{"compound": "a-InGaZnO4 at a low density of 5.53 g/cm³", "system": "In atom (bonded to 6 O; 2.79 Å from the defect) at interstitial H (charge +1; as a hydroxyl; nearest metals Zn at 2.5 Å, Ga at 2.7 Å, In at 2.8 Å, Zn at 2.9 Å and Zn at 3.0 Å)", "method": "LAK on r2SCAN geometries", "remark": "such values missed their lab check, which had only other elements; a learned potential made the glass", "¹¹⁵In NQCC (C_Q) [MHz]": -236}